DFT results

- an O vacancy in amorphous In-Sn-Zn oxide (In:Sn:Zn = 1:1:1), 23 sampled sites that can trap electrons, Fermi level at the conduction band minimum: r2SCAN (remark: a learned potential made the glass; not checked against measurements) fraction of sites with thermodynamically stable charge state +2 91 %, fraction of sites with thermodynamically stable charge state 0 9 %
- O-site vacancy in 5:1 In:Si amorphous oxide (cation atomic ratio), 23 electron-trapping sites sampled, Fermi level at the CBM: DD-PBE0 (remark: a learned potential made the glass; not checked against measurements) fraction of sites with thermodynamically stable charge state +2 57 %, fraction of sites with thermodynamically stable charge state 0 43 %
- an O vacancy in amorphous In-Zn oxide (In:Zn = 5:1), 19 sampled sites that can trap electrons, Fermi level at the conduction band minimum: HSE06 (relaxed in HSE06) (remark: a learned potential made the glass; not checked against measurements) fraction of sites with thermodynamically stable charge state +2 95 %, fraction of sites with thermodynamically stable charge state 0 5 %
- oxygen vacancy in amorphous In–Ga–Zn–O (In:Ga:Zn = 3:1:2), 23 electron-trapping sites sampled, Fermi level at the CBM: HSE06 (relaxed in HSE06) (remark: a learned potential made the glass; not checked against measurements) fraction of sites with thermodynamically stable charge state +2 87 %, fraction of sites with thermodynamically stable charge state 0 13 %